First-principles data

HSE06 hybrid DFT gives substitutional Zn on the Ga site neighboring substitutional Mg on the Ga site in zinc blende GaP (charge -1, spin 1/2, about Cs symmetry, nucleus: Zn with 4 P at 2.34 to 2.40 Å, part of the defect, 2.36 Å from the atom with the most spin) (remark: probably depends on the cell's size) a ⁶⁷Zn quadrupolar coupling constant CQ of 14.6 MHz, an EFG asymmetry parameter η of 0.30, a site spin magnetisation (Voronoi-cell integration) of 0.030 electrons, a s-projected spin magnetization within the atom's PAW sphere of -0.004 electrons, a p-projected spin magnetization within the atom's PAW sphere of 0.012 electrons and a d-projected spin magnetization within the atom's PAW sphere of 0.013 electrons.

HSE06 hybrid DFT gives substitutional Zn on the Al site neighboring substitutional Li on the Al site in wurtzite AlN (P63mc) (charge -1, spin 1, about Cs symmetry, nucleus: Zn with 4 N at 1.98 to 2.04 Å, part of the defect, 3.16 Å from the atom with the most spin) a ⁶⁷Zn quadrupolar coupling constant CQ of 13.1 MHz, an EFG asymmetry parameter η of 0.63, a site spin magnetisation (Voronoi-cell integration) of 0.017 electrons, a s-projected spin magnetization within the atom's PAW sphere of -0.006 electrons, a p-projected spin magnetization within the atom's PAW sphere of -0.002 electrons and a d-projected spin magnetization within the atom's PAW sphere of 0.028 electrons.

r2SCAN on HSE06 geometries predicts that an O monovacancy neighboring substitutional S on the O site in wurtzite OZn (charge +1, spin 1/2, about Cs symmetry, nucleus: Zn with 3 O at 1.93 to 1.94 Å, 3.07 Å from the atom with the most spin, mean of 2 alike) (remark: this charge is never the stable one) has a ⁶⁷Zn quadrupolar coupling constant CQ of 40.9 MHz and a site spin magnetisation (Voronoi-cell integration) of 0.156 electrons.

r2SCAN on HSE06 geometries predicts that substitutional Zn on the Sn site neighboring substitutional Sb on the Sn site in tetragonal rutile O2Sn (charge 0, spin 1/2, about Cs symmetry, nucleus: Zn with 6 O at 2.05 to 2.27 Å, part of the defect, 2.27 Å from the atom with the most spin) has a ⁶⁷Zn quadrupolar coupling constant CQ of 15.3 MHz and a site spin magnetisation (Voronoi-cell integration) of -0.004 electrons.